Computed values

[r2SCAN+rVV10] otherwise clean Ge(001)-2×1 with an in-plane strain of −3.0%, reaction GeH3* → GeH2* + H* (decomposition of an adsorbed fragment; the group's H moves to a surface Ge atom that is two bonds from its site, and its Ge atom bonds to a surface Ge atom that is two bonds from its site) at the two atoms of one dimer (Ge-GeH3 and Ge-H), in-plane supercell area 2.41 nm² (remark: a state with two lone dangling bonds may have a lower, spin-polarized form): interatomic distance of the newly created H-Ge bond in the reaction product = 1.54 Å, Ge-Ge bond length of the newly formed bond in the product = 2.50 Å